| Crystal | Symmetry | System | Method | Remark | Ionization energy [eV] |
|---|---|---|---|---|---|
| BeI2 | Ibam | (010) surface | r2SCAN+rVV10 | - | 6.5 |
| Cs2CdSn | Cmcm | (100) surface | r2SCAN+rVV10 | - | 1.7 |
| ScInS2 | R-3m | (0001) surface | r2SCAN+rVV10 | - | 4.7 |
| AgZn2GaTe4 | I-42m | (102) surface | r2SCAN+rVV10 | - | 5.3 |
| BeCd4Se5(210) | I-4 | - | r2SCAN+rVV10 | - | 6.0 |
| CuAu-ordered AlGaN2(112) | P-4m2 | - | r2SCAN | - | 5.8 |
| LaSb2Se6Y(001) | P2_1/c | - | r2SCAN | - | 5.6 |
| VO2 | P21/c | (11-1) surface | r2SCAN | - | 5.5 |
| neodymium aluminate perovskite(10-14) | R-3c | - | r2SCAN+rVV10 | 4f levels left out | 6.7 |
| Ga2GeMgP4(102) | I-42m | - | r2SCAN | - | 5.5 |
| AsCdSb(100) | Pna2_1 | - | r2SCAN | - | 4.5 |
| LaLuO6Sc2(010) | Pmc2_1 | - | r2SCAN | - | 5.4 |